Computed values

## francium europium bromide FrEuBr3 in Cmcm, #63
r2SCAN+U results
Curie–Weiss θ: -0.58 K

## NbVPd2 in P4/mmm
r2SCAN results
remark: The state that began with all its spins parallel has moments of quite other sizes, and lies 9.5 meV per spin above this order in r2SCAN, which is far more than in the model. So its spins don't follow the model, and none of these values can be relied on
Curie–Weiss θ: 103 K